{"compound": "aqueous [Fe(NCS)(H2O)5]²⁺", "system": "octahedral, sextet, ligand bound by 1 N; ligand, in any protonation state: thiocyanate", "method": "ωB97M-V/SMD//B3LYP-D4 with no outer waters", "Fe-N(ligand) bond order (Wiberg)": 0.53, "lowest Fe–OH2 Wiberg bond index": 0.20, "maximum iron–water bond order (Wiberg)": 0.23}
{"compound": "Fe(C2H3N)(H2O)5³⁺ (aq)", "system": "octahedral, sextet, ligand bound by 1 N; ligand, in any protonation state: acetonitrile", "method": "ωB97M-V/SMD//B3LYP-D4 with no outer waters", "Fe-N(ligand) bond order (Wiberg)": 0.27, "lowest Fe–OH2 Wiberg bond index": 0.26, "maximum iron–water bond order (Wiberg)": 0.27}